formula	symmetry	theory	result	experiment
CoLuGe2	Cmcm	r²SCAN	reflectance trough wavelength 530 nm; reflectivity at the bottom of the spectral dip 37 %	-
AuMgCa2N	P4/mmm	r²SCAN	average Bader volume of Ca 13.6 Å³; average Bader volume of Mg 7.6 Å³; average Bader volume of Au 43.7 Å³; average Bader volume of N 20.6 Å³	-
PtN4H12Cl2	I4/mmm	r²SCAN+rVV10	average electron effective mass 0.60 m_e	-
Al2NiSe4	R-3m	r²SCAN+rVV10	calculated bandgap 1.2 eV	-
PtPb2Cl6	P21/c	r²SCAN+rVV10	NN Pt–Cl separation 2.30 Å; NN Pb–Cl separation 2.81 Å	-
Al2Rh3Zr	P4/mmm	r²SCAN	G-modulus 89.6 GPa; E 234 GPa; Poisson's ratio 0.30; density 8.59 g/cm³; K 199 GPa; universal elastic anisotropy index 0.11	-
EuVF6	R-3	HSE06	calculated bandgap 1.0 eV	-
TiP2	I4/mcm	r²SCAN	ε_1 at 633 nm 17; absorptive part ε_2 of the complex permittivity for 633 nm light 19	-
BiSeBr	P63mc	r²SCAN+rVV10	m*_DOS (electrons) 0.45 m_e; conduction-band effective DOS at 300 K 7.6e+18 cm⁻³; energy difference between the first and second conduction bands 0.08 eV; effective mass (holes) 1.1 m_e; density of states effective mass of holes 2.3 m_e; VB effective density of states at 300 K 8.9e+19 cm⁻³	-
Ba2Au5In3	P-4m2	r²SCAN	R at λ = 450 nm 54 %; R at λ = 550 nm 58 %; R at λ = 633 nm 66 %; R at λ = 650 nm 66 %	-
Sr3CrTa2O9	P-3m1	r²SCAN+U	V/N 13 A^3/atom	-
Ca2Pt2ZnIn3	Cm	r²SCAN	electron occupation of the 5p subshell per indium atom 2.5; band center ε_5p − E_F of occupied In states -2.86 eV	-
In2Pd6Ca3	Im-3m	r²SCAN	NN Pd–In separation 2.70 Å; NN Ca–Pd separation 2.96 Å	-
GaRhRuGe	F-43m	r²SCAN	interband ε_2 at 0.5 eV 97; interband ε_2 at 0.75 eV 45; interband ε_2 at 1 eV 35; interband ε_2 at 1.25 eV 27; interband ε_2 at 1.5 eV 22; interband ε_2 at 2 eV 18	-
MoNi3Rh3	P63/m	r²SCAN	Ni–Ni nearest-neighbor distance 2.51 Å; NN Ni–Rh separation 2.53 Å; NN Mo–Rh separation 2.63 Å	-
Ba5O(PO4)3	P63/m	r²SCAN	electron occupation of the 5p subshell per barium atom 5.9; occupied Ba 5p band centre relative to the VBM -10.05 eV; electron occupation of the 3p subshell per phosphorus atom 1.1; occupied P 3p band centre relative to the VBM -4.34 eV; electron occupation of the 2p subshell per oxygen atom 5.2; occupied O 2p band centre relative to the VBM -2.01 eV	-
Rb3SeI	Pnma	r²SCAN+rVV10	electron occupation of the 4p subshell per rubidium atom 6.0; occupied Rb 4p band centre relative to the VBM -11.10 eV; electron occupation of the 4p subshell per selenium atom 5.4; occupied Se 4p band centre relative to the VBM -0.26 eV; electron occupation of the 5p subshell per iodine atom 5.7; occupied I 5p band centre relative to the VBM -2.73 eV	-
YNi2Al	Pmma	r²SCAN	ε_1 at 633 nm -7.1; absorptive part ε_2 of the complex permittivity for 633 nm light 17	-
GaRh2	P63/mmc	r²SCAN	interband ε_2 at 0.5 eV 55; interband ε_2 at 0.75 eV 44; interband ε_2 at 1 eV 42; interband ε_2 at 1.25 eV 39; interband ε_2 at 1.5 eV 28; interband ε_2 at 2 eV 30	-
Ti2MnLi3S6	C2/m	r²SCAN shifted to the HSE06 gap	index of refraction for b-polarized light (589 nm) 1.75; refractive index at 589 nm normal to the ab plane 2.83; real part of the refractive index for E ∥ a at 589 nm 3.39	-
C15H15NO4S	P-1	r²SCAN+rVV10	magnitude of the S quadrupole coupling constant 13.3 MHz; S NQR frequency ν_NQR (highest line) 6.67 MHz	-
Hf3Zr2Ni2	C2/m	r²SCAN	ρλ along the worst axis 25.8 ×10⁻¹⁶ Ω m²	-
NiZnRbCl6	C2	r²SCAN+U+rVV10	m*_DOS (electrons) 10 m_e; conduction-band effective DOS at 300 K 8.4e+20 cm⁻³; energy difference from the first conduction band to the next with the same spin 1.82 eV; effective mass (holes) 14 m_e; density of states effective mass of holes 15 m_e; VB effective density of states at 300 K 1.5e+21 cm⁻³	-
Rh2TaHf3	P4/mmm	r²SCAN	hafnium 5d density of states at the Fermi energy per eV per hafnium atom 0.46; tantalum 5d density of states at the Fermi energy per eV per tantalum atom 0.75; rhodium 4d density of states at the Fermi energy per eV per rhodium atom 0.36	-
Pa2RbCs2O7	I4/mmm	r²SCAN	NN Pa–O separation 2.01 Å; NN Rb–O separation 3.09 Å; NN Cs–O separation 3.14 Å	-
LaAgK2Br6	P21/c	r²SCAN+rVV10 shifted to the HSE06 gap	index of refraction at 589 nm along a principal axis tilted 25° from a 1.86; refractive index (589 nm, 57° from c) 1.87; index of refraction for b-polarized light (589 nm) 1.87	-
SnFeLa2O6	R-3	r²SCAN+U	m_e* (∥ ab) 0.87 m_e; conduction-band effective mass along c 0.55 m_e	-
Sn5Al2La5	C2/m	r²SCAN	Al-site V_zz -0.79 ×10²¹ V/m²; EFG asymmetry (Al) 0.50; magnitude of the Al quadrupole coupling constant 2.79 MHz; Al NQR frequency ν_NQR (highest line) 0.801 MHz	-
SnAuSe2	R-3m	r²SCAN+rVV10	daylight transmission at 10 nm thickness 52 %; bandwidth of hyperbolic dispersion 0.11 eV; average imaginary part of the interband relative permittivity (800–2500 nm) 0.13	-
MnPb2TeO6	Fm-3m	r²SCAN+U	density 8.66 g/cm³	density 8.643 g/cm³ (cubic, single crystal, X-ray density)
GaFeSm3S7	P63	r²SCAN	ΔH_f -1.8 eV atom⁻¹	-
K2S	P63/mmc	r²SCAN+rVV10	m_e* (∥ ab) 0.33 m_e; conduction-band effective mass along c 0.36 m_e	-